| Compound | Space group | System | Functional | Remark | Result |
|---|---|---|---|---|---|
| α-cristobalite SiO₂(101) with a single-silanol surface concentration of 4.9 × 10¹⁴ cm⁻² | - | reaction O-H* + SiMeCl3 → O-SiMeCl2* + HCl (first ligand exchange), 1.63 nm² supercell | r²SCAN+rVV10 | not checked against measurements | adsorption energy before reaction (negative if bound) -0.50 eV; reaction energy (from the separated reactants to the separated products) -0.44 eV; reaction energy (from the separated reactants to the separated products, at the best site found) -0.53 eV; reaction energy (from the separated reactants to the adsorbed products, before desorption) -0.92 eV; desorption energy of the gaseous product 0.48 eV |
| diamond cubic Si | Fd3̄m | F at an interstitial site next to a substitutional As impurity, charge +1, spin 1/2, about Cs symmetry, nucleus: Si with 4 Si at 2.34 to 2.36 Å, 5.51 Å from the atom with the most spin, mean of 2 alike | HSE06 | this charge is never the stable one; probably depends on the cell's size; the isotropic part lacks core polarization | isotropic ²⁹Si hyperfine coupling a -25.5 MHz; axial ²⁹Si hyperfine coupling b (A∥ = a + 2b) -1.17 MHz |
| reaction Co(EtCp)2(g) + Al(C2H5)3(g) → CoAl(s) + 2 cyclo[C(CHCH3)CHCHCHCH](g) + 2 C2H4(g) + C2H6(g) + 3/2 H2(g) | - | - | optB88-vdW//rev-vdW-DF2 | this method missed its lab check, putting depositions too far uphill | electronic reaction energy 1.86 eV; reaction free energy with each gas at 1 bar (200 °C) -1.51 eV; reaction free energy with each gas at 1 bar (300 °C) -2.11 eV; reaction free energy with each gas at 1 bar (400 °C) -2.71 eV |
| Ir | Fm3̄m | A step (close-packed, with a square microfacet) on the (111) surface, single-layer height, without reconstruction | LDA on rescaled PBEsol geometries | not checked against measurements; not resolved from the numerical error | step-step repulsion coefficient A (in an energy per length of A/w² for terraces of width w) 266 meV Å |
| elementary step cyclo[C(CHCH₂)CH(O)CHCHCHCH]* → cyclo[C(CHCH)CH(O)CHCHCHCH]* + H* on the Ru(101̄5) surface | - | - | RPBE//rev-vdW-DF2 | not checked against measurements | reaction energy (each species adsorbed separately) 0.35 eV |
| reactant complex of the gas-phase reaction HfCp2Cl2 + Si(OH)(NH2)3 → Hf(OSi(NH2)3)Cp2Cl + HCl | - | singlet; second reactant: a molecular model of a silanol on nitride; surface modeled: silicon nitride | r²SCAN-D4//ωB97X-D3(BJ) | not checked against measurements | enthalpy at 298 K relative to the separated reactants -33.2 kJ/mol |
| HCl adsorbed on amorphous InGaZnO4 with 6.9 OH per nm² | - | coverage 0.86 per nm², intact | r²SCAN+rVV10 | one small patch, and a learned potential made the glass; the surface is metastable, as it has a lower form; at best metastable, as a reacted form is lower in r2SCAN+rVV10 | shortest nonbonded distance from adsorbate Cl to surface Zn 3.41 Å; largest change in Cl-H bond length on adsorption 0.005 Å |
| ferroelectric orthorhombic HfO₂ | - | Sn interstitial migration, path: the lowest for long-range travel along one line, charge 0 | HSE06 | a rival form or path lies close; not checked against measurements | lowest principal value of the saddle's elastic dipole less the ground state's orientation average (positive if it expands the crystal) -18.7 eV; middle principal value of the saddle's elastic dipole less the ground state's orientation average (positive if it expands the crystal) 1.3 eV; highest principal value of the saddle's elastic dipole less the ground state's orientation average (positive if it expands the crystal) 11.8 eV |
| reaction of PtCl₂(CO)₂ with SiH₂Cl₂ to form Pt(SiHCl₂)Cl(CO)₂ and HCl in the gas phase | - | - | PBE0-D3(BJ)//ωB97X-D3(BJ) | not checked against measurements; a lower saddle may exist | transition-state enthalpy at 298 K (relative to the separated reactants, singlet path, step 2 of 2) 85.9 kJ/mol |
| adsorption structure of BCl₃ on bare, non-hydroxylated α-Al₂O₃(0001) | - | coverage 0.73 per nm², reacted: split into BCl2 (on Al and O) and Cl (on Al), 1 B-Cl bond opened | HSE06-D3//r²SCAN+rVV10 | not checked against measurements; other products may be lower | reactive adsorption energy from the gas (negative if exothermic) -2.97 eV |
| Mo(110) with adsorbed CHCCCHO | - | - | optB88-vdW//rev-vdW-DF2 | the same calculation in rev-vdW-DF2 missed its lab check | formation energy (against CH4(g), H2O(g) and H2(g)) 2.94 eV |
| AlN with 8.33% cation-site Sc doping in the layered-hexagonal (h-BN-type) phase, layers held planar | - | on a wurtzite-phase (0001) template at +2% epitaxial strain, single quasirandom Al₄₄Sc₄N₄₈ supercell | r²SCAN+rVV10 | not checked against measurements | energy relative to the wurtzite film 234.2 meV per formula unit |